A Zn atom (bonded to 4 O; 3.51 Å from the defect) at interstitial H (charge +1; as a hydroxyl; nearest metals Zn at 2.4 Å, In at 2.7 Å, In at 2.9 Å, Zn at 2.9 Å and In at 2.9 Å) in amorphous InGaZnO4 was studied in LAK on r2SCAN geometries (remark: such values missed their lab check; a learned potential made the glass; includes a lasting rearrangement of the glass), where its quadrupole coupling C_Q of ⁶⁷Zn equals 32.2 MHz.